DFT results

HISS run on Ti2NbMoC4 in R-3m, (11-20) surface, 6.1 Å film finished: near-Fermi-level density of states (DOS, window half-width ≈ 0.2 eV) = 0.451 states/eV per atom
PBEsol+DMFT run on F1 O1 V1 in Pnma, No. 62 finished: highest long-lived on-site d-electron moment in the paramagnetic (PM) phase = 1.969 μ_B, maximum equal-time d-shell moment = 2.136 μ_B
DFT-r2SCAN run on ordered Hf0.5Ti0.5Te2 in Imma, No. 74, (110) surface, 8.3 Å film finished: calculated energy band gap = 0.00 eV
HSE06+D3 run on ordered Hf0.5Zr0.5S2 in C2/c, No. 15, two-dimensional crystal, 2 layers finished: calculated direct gap Eg,dir = 1.990 eV
r2SCAN+D3(BJ) run on F6 Fr1 Ru1 in R-3m, No. 166, (11-20) surface, 4.1 Å film finished: IP = 8.04 eV
r2SCAN+D3(BJ) run on Sn3SiO8 in Immm, neutral Sn vacancy (site 1 of 2), 36-atom cell, from the pure elements finished: E_form = 12.32 eV
SevenNet-0 (machine-learned potential) run on SrTiN2 in P4/nmm, (100) surface, 17.3 Å film finished: surface formation energy = 0.95 J m⁻²
mBEEF run on Co1 Ge1 Ir1 Ti1 in I-4m2, No. 119, (100) surface, 3.8 Å film (remark: doubtful: it includes the strain energy of another functional's geometry) finished: surface formation energy = 2.04 J m⁻²
r2SCAN+SOC run on Al1 Ga5 Y1 in P4/mmm, No. 123 (remark: doubtful: it includes the strain energy of another functional's geometry) finished: E_form = -0.25 eV/atom
DFT-PBEsol run on Ca3 O8 V2 in C2/m, No. 12, Ir(Ca) defect (site 1 of 2), 1 in 12 (remark: doubtful: the cell's symmetry or starting geometry may have kept it from a lower structure) finished: ΔE_sub = 8.53 eV
DFT-PBEsol run on ordered ScTe0.5Se0.5 in P-6m2, No. 187, V(Te)⁰ defect, 36-atom cell, from the pure elements finished: E_form = 3.75 eV
vdW-DF2 run on Cd6HgSe3Te4 in Imm2, Sb substituting for Te (site 1 of 4), 1 in 8 (remark: doubtful: it includes the strain energy of another functional's geometry) finished: ΔE_sub = 1.39 eV
DFT-HSE06 run on Se2 Te4 W3 in P-6m2, No. 187 finished: calculated width of the largest electronic gap close to EF = 0.632 eV, calculated energy separation between the highest filled and lowest empty states = 0.632 eV
r2SCAN+D3(BJ)-ATM run on CaCu2Al in P63/mmc, (10-10) surface, 7.3 Å film finished: near-Fermi-level density of states (DOS, window half-width ≈ 0.2 eV) = 0.570 states/eV per atom
Stillinger-Weber (force field) run on ordered Cd0.8Hg0.2S0.4Te0.2Se0.4 in Cm, No. 8 finished: bulk modulus B0 = 54 GPa
DFT-PBEsol run on RhPdCuAl in F-43m, neutral Al-on-Rh antisite, 32-atom cell, from the pure elements finished: E_form = 0.88 eV
DFT-r2SCAN run on ordered HgS0.5Te0.5 in I-42d, No. 122, (110) surface, 4.4 Å film finished: IP = 5.45 eV
DFT-r2SCAN run on Ti4 W1 in P2_1/m, No. 11, (001) surface, 6.9 Å film finished: mean nearest-neighbour distance = 2.615 Å, distance between the top and bottom atomic planes of the slab = 5.620 Å, minimum distance between any two atoms = 2.568 Å
PET-OMAD-S+D3(BJ) (machine-learned potential) run on ordered CdS0.5Se0.5 in I-42d, No. 122, (110) surface, 8.4 Å film finished: surface formation energy = 0.60 J m⁻²
HSE12s+SOC run on Ba2 Ca1 Mo1 O6 in C2/m, No. 12, (010) surface, 5.9 Å film finished: calculated energy band gap = 3.94 eV
DFT-r2SCAN run on AuAsTe in Pnma, neutral Te vacancy, 24-atom cell, from the pure elements finished: E_form = 1.38 eV
HSE12 run on Mg3 S5 Se1 Zn3 in Cm, No. 8, (010) surface, 5.9 Å film finished: calculated direct gap Eg,dir = 3.994 eV
DFT-HSE06 run on Sc4Ir2Si, (0001) film, about 15 Å thick (on the ordered crystal's own axes), with Hf for the outermost Sc finished: calculated energy band gap = 0.00 eV
DFT-PBEsol run on Ca1 Rh1 Sb2 in R3m, No. 160 finished: lowest optical phonon frequency at Γ (imaginary shown as negative) = 127.9 cm⁻¹
vdW-DF3-opt2 run on ordered Sc5Sb1.5As1.5 in P-62m, No. 189 finished: near-Fermi-level density of states (DOS, window half-width ≈ 0.4 eV) = 0.820 states/eV per atom
DFT-HSE06 run on O4 Se1 Sr1 in I4_1/a, No. 88, (001) surface, 6.1 Å film finished: electron affinity (EA) = 2.59 eV
DFT-HSE06 run on Ba1 Co1 Cu1 F6 in C2, No. 5, (100) surface, 8.4 Å film (remark: doubtful) finished: electron affinity (EA) = 5.76 eV
r2SCAN+rVV10 run on Co2 Ni2 Pd1 in R-3m, No. 166 finished: net magnetic moment μ = 1.11 μB per atom
DFT-r2SCAN run on Cr1 Ga1 Se3 in P-1, No. 2, Al(Ga) defect, 1 in 6 finished: net spin magnetic moment per cell = 18 μ_B, maximum spin magnetic moment on a single atom = 3.050 μ_B
DFT-HSE06 run on K2MgSnTe4 in I-42m, (100) surface, 8.6 Å film finished: calculated direct gap Eg,dir = 2.330 eV
DFT-PBEsol run on Fe3 Ge2 Ti2 in R3m, No. 160, V(Ge)⁰ defect (11-fold site), 28-atom cell, from the pure elements finished: E_form = 4.90 eV
DFT-HSE06 run on Ca3VN3 in Cmcm, Pb substituting for V, 1 in 4 (remark: doubtful) finished: maximum spin magnetic moment on a single atom = 0.565 μ_B